Simulation summary

crystal; case; theory; Hirshfeld atomic charge of Ta [e]; algebraically smallest Hirshfeld charge of an individual chlorine atom [e]; highest Hirshfeld charge on any Cl atom [e]; Hirshfeld fragment charge, NiPr₂ [e]
gaseous TaCl4(NiPr2); name: tetrachloro(diisopropylamido)tantalum; ωB97X-D3(BJ); 0.62; -0.22; -0.12; 0.11